Calculated properties

Task: estimate the LAK + Boltzmann transport with a constant relaxation time result for CaIrSn2 (Cmcm) (r2SCAN structure, axes a < c < b) (remark: the same calculation in r2SCAN missed its lab check on Hall coefficients for a constant mean free path).
Answer: initial slope dρ_H/dB of the ordinary Hall resistivity for B ∥ a at 295 K (negative if electron-like) 5.66 ×10⁻¹⁰ m³/C, low-field Hall coefficient R0 for H ∥ b at T = 295 K 4.92 ×10⁻¹⁰ m³/C, low-field ordinary Hall coefficient RH at 295 K for B ∥ c 3.15 ×10⁻¹⁰ m³/C and direction-averaged ordinary low-field Hall coefficient RH at 295 K (negative for electrons) 4.58 ×10⁻¹⁰ m³/C

Q: What does a mean-field microkinetic model on RPBE//rev-vdW-DF2 (worse than guessing on published processes) give for two-step thermal ALD of Rh on the Rh(111) substrate (A: Rh(Me-amd)(CO)₂, B: Al(CH₃)₃) (doses: 10 Pa for 2 s then 100 Pa for 10 s, with 5 s purges, Me-amd: N,N'-dimethylacetamidinate) (remark: this model missed its lab check; the model has no sink for the precursor's carbon, so any that stays limits growth; no growth of Rh, with solid C favoured; that may be false, as this functional puts deposition too far uphill)?
A: The net Rh atom uptake per ALD cycle at 100 °C is 0.00 atoms/nm² and the net Rh atom uptake per ALD cycle at 200 °C is 0.00 atoms/nm².